- wurtzite AlN (P63mc), Zr on Al's site next to Zr on Al's site, charge -1, spin 1/2, about Cs symmetry, nucleus: N with 3 Al at 1.83 to 1.87 Å and 1 Zr at 2.12 Å, 2.12 Å from the atom with the most spin, mean of 2 alike: HSE06 principal ¹⁴N hyperfine value (smallest in size) -0.34 MHz, principal ¹⁴N hyperfine value (middle in size) -0.68 MHz, principal ¹⁴N hyperfine value (largest in size) 3.14 MHz, core-polarization part of the isotropic ¹⁴N hyperfine coupling -0.81 MHz